Computed values

[PBEsol] LiNiH3 (space group Pm-3m) (remark: without LO-TO splitting): top zone-centre optical mode = 1772 1/cm
[r2SCAN] rhombohedral ordered Mg₀.₅Cd₀.₅O (space group R3̄m): average volume per atom = 11.2 Å³ per atom